We ran DFT (PBEsol) on Pt2Pd3 (1 1 0) (#71) (9.1 Å thick) (remark: doubtful) and found that its density of states within about 0.2 eV of the Fermi level is 2.036 states/eV per atom.
When Ga2NP (11-20) (#156) (3.6 Å thick) is calculated with MACE-MPA-0 (machine-learned potential), the surface energy is 0.32 J/m².
When a Nb_Mo center in 2H-molybdenum diselenide (#194) (+3% equibiaxial strain parallel to (0001), Nb doping level 25%) is calculated with PBE+D3(BJ), the lattice constant a is 3.377 Å, the lattice constant c is 12.56 Å, the mean distance from the doped site to its 6 nearest neighbours is 2.587 Å and the change in volume per atom is -0.084 %.
We ran DFT (PBE) on the (1 1 0) face of In2Si2O7 (indium disilicate) (#12) (5.2 Å thick) and found that its electron affinity is 5.30 eV.
We ran PBE+D3(BJ) on a sheet of BiSbSTe2 (R3m) (2 layers) and found that its cleavage energy is 0.55 J/m².
We ran HSEsol on Ti2CrN3 (#71) and found that its largest spin moment on one atom is 2.228 μB.
When HgZn3TeSe3 (#8) is calculated with PET-MAD-S 1.6 (machine-learned potential), the volume is 25.8 Å³ per atom.
We ran PBE+D3(BJ) on a 2D sheet of NbWMoS6 (#8) (1 layer thick) and found that its energy of formation is -0.95 eV per atom.
When the (1 0 0) face of zhangpeishanite (BaFCl) (4.4 Å thick) is calculated with DFT-LDA (remark: doubtful: it includes the strain energy of another functional's geometry), the surface energy is 0.42 J/m².
When Pt4Ag4MgPb3 (#25) is calculated with DFT-LDA, the volume is 18.6 Å³ per atom.
When MoSeTe (#160) is calculated with SevenNet-0+D3(BJ) (machine-learned potential), the bulk modulus is 53 GPa.
When the (11-20) surface of NbMoN2 (P-6m2) (8.8 Å film) is calculated with DFT (PBE) (remark: doubtful: it includes the strain energy of another functional's geometry), the surface energy is 1.58 J/m².
We ran MACE-MPA-0 (machine-learned potential) on a sheet of Sb4Se5S and found that its energy of formation is -0.24 eV per atom.
We ran DFT (PBEsol) on In5N2P3 (#44) and found that its lattice constant a is 3.883 Å, its lattice constant b is 19.80 Å, its lattice constant c is 5.423 Å, its density is 5.536 g/cm³, its mean distance to the nearest neighbour is 2.310 Å and its shortest distance between two atoms is 2.179 Å.
We ran rSCAN on InGaBAl3P6 (#8) (remark: doubtful: it includes the strain energy of another functional's geometry) and found that its energy of formation is -0.47 eV per atom.
We ran r2SCAN+D3(BJ) on Th2SeS5 (#6) and found that its hole mass (harmonic mean over directions) is 1.213 m_e, its shear modulus (Hill average) is 16.04 GPa, its Young's modulus (Hill average) is 41.39 GPa, its energy of mixing from ThSe3 and ThS3 in the P21/m structure is -6.437 meV/atom and its Poisson's ratio (Hill average) is 0.290.